With HSE06, we obtain for the (N_{O}–Zn_{In}) defect complex in bixbyite In2O3 [Ia-3, No. 206] (charge +3, spin 1/2, on the In site with 6 O at a mean 2.19 Å, about C1 symmetry, nucleus: In with 6 O at 2.11 to 2.29 Å, 3.1 Å from the atom with the most spin) a quadrupolar coupling constant CQ of ¹¹⁵In of 204 MHz, an asymmetry parameter η of 0.35, a spin density integrated over the atom's Voronoi cell of 0.007 electrons, a s-projected spin magnetization within the atom's PAW sphere of 0.003 electrons, a site-projected net spin of p character (PAW sphere) of 0.004 electrons and a d-orbital spin population in the atom's PAW sphere of 0.003 electrons.